{"formula": "B2 MgSc", "sg": "Pm3̄m, #221", "case": "+1% uniaxial strain along [110]", "xc": "LDA", "lowest zone-center optical phonon frequency (negative if imaginary) [cm-1]": 273.6}
{"formula": "C₂Nb₃V", "sg": "P3m1, #156", "case": "+2.4% shear strain between [0001] and [11-20]", "xc": "PET-OMat-S (machine-learned potential)", "lowest zone-center optical phonon frequency (negative if imaginary) [cm-1]": 43.21}
{"formula": "Mg2STe", "sg": "P3m1", "xc": "GGA-PBEsol", "lowest zone-center optical phonon frequency (negative if imaginary) [cm-1]": 59.83}
{"formula": "CdSeTeZn", "sg": "P3m1, #156", "xc": "GGA-PBE", "lowest zone-center optical phonon frequency (negative if imaginary) [cm-1]": 37.87}
{"formula": "BiI₆Sb", "case": "two-dimensional crystal, +1.6% biaxial strain in its plane", "xc": "LDA", "lowest zone-center optical phonon frequency (negative if imaginary) [cm-1]": 27.05}
{"formula": "Co₃Fe", "sg": "Pm3̄m, #221", "xc": "GGA-PBEsol", "lowest zone-center optical phonon frequency (negative if imaginary) [cm-1]": 202.2}
{"formula": "ordered W₀.₅Mo₀.₅O₃", "sg": "Pmm2, #25", "xc": "SevenNet-l3i5 (machine-learned potential)", "lowest zone-center optical phonon frequency (negative if imaginary) [cm-1]": -179.3}
{"formula": "As₂AuBaIn", "sg": "P3m1, #156", "case": "+3% uniaxial strain along [0001], other dimensions held", "xc": "MACE-MPA-0 (machine-learned potential)", "lowest zone-center optical phonon frequency (negative if imaginary) [cm-1]": 43.48}
{"formula": "chalcopyrite BeGeP₂", "case": "+3% uniaxial strain along [001], other dimensions held", "xc": "PET-OMat-S (machine-learned potential)", "lowest zone-center optical phonon frequency (negative if imaginary) [cm-1]": 139.0}
{"formula": "Zn2SeTe", "sg": "P3m1", "case": "+0.75% biaxial strain in the (11-20) plane", "xc": "PET-OMat-S (machine-learned potential)", "lowest zone-center optical phonon frequency (negative if imaginary) [cm-1]": 43.61}
{"formula": "GeSi₃TaTi₃", "sg": "Pm, #6", "xc": "PET-OMat-S (machine-learned potential)", "lowest zone-center optical phonon frequency (negative if imaginary) [cm-1]": 121.0}
{"formula": "La₄O₂S₂Se₃", "sg": "Amm2, #38", "xc": "MACE-MPA-0 (machine-learned potential)", "lowest zone-center optical phonon frequency (negative if imaginary) [cm-1]": -115.4}
{"formula": "Ga₃GeSbSe₇", "sg": "P3m1, #156", "xc": "rVV10", "lowest zone-center optical phonon frequency (negative if imaginary) [cm-1]": -78.71}
{"formula": "half-Heusler MnPtSn", "sg": "F-43m", "case": "at 3 GPa", "xc": "GGA-PBEsol", "lowest zone-center optical phonon frequency (negative if imaginary) [cm-1]": 178.1}
{"formula": "MgCdZn2O4", "sg": "P3m1", "xc": "GGA-PBEsol", "lowest zone-center optical phonon frequency (negative if imaginary) [cm-1]": 47.16}
{"formula": "Al₂NP", "sg": "P6̄m2, #187", "xc": "LDA", "lowest zone-center optical phonon frequency (negative if imaginary) [cm-1]": -309.4}
{"formula": "NiCuAl2", "sg": "P3m1", "xc": "SevenNet-0 (machine-learned potential)", "lowest zone-center optical phonon frequency (negative if imaginary) [cm-1]": 98.78}
{"formula": "IrO₄Ru", "sg": "Cmmm, #65", "xc": "LDA", "lowest zone-center optical phonon frequency (negative if imaginary) [cm-1]": 179.8}
{"formula": "SbSnV₆", "sg": "Pm3̄, #200", "xc": "GGA-PBE", "lowest zone-center optical phonon frequency (negative if imaginary) [cm-1]": 98.22}
{"formula": "LiPb", "sg": "Fd3̄m, #227", "xc": "optB86b-vdW", "lowest zone-center optical phonon frequency (negative if imaginary) [cm-1]": 78.43}
{"formula": "W2SiGeO8", "sg": "Pm", "xc": "SevenNet-l3i5+D3(BJ) (machine-learned potential)", "remark": "doubtful: it relaxed to a cell whose proportions differ from the given one's by over 8%", "lowest zone-center optical phonon frequency (negative if imaginary) [cm-1]": 93.48}
{"formula": "AsI₂Sr₂Tl", "sg": "P6̄m2, #187", "case": "+0.75% biaxial strain in the (0001) plane", "xc": "GGA-PBE", "lowest zone-center optical phonon frequency (negative if imaginary) [cm-1]": 30.55}
{"formula": "ordered Si₀.₅Ge₀.₂₅Sn₀.₂₅", "sg": "P3m1, #156", "case": "-1% biaxial strain in the (0001) plane", "xc": "GGA-PBE", "lowest zone-center optical phonon frequency (negative if imaginary) [cm-1]": 56.92}
{"formula": "SSeSn", "case": "two-dimensional crystal, on the lattice of WSSe", "xc": "PET-OMAD-S (machine-learned potential)", "lowest zone-center optical phonon frequency (negative if imaginary) [cm-1]": 75.48}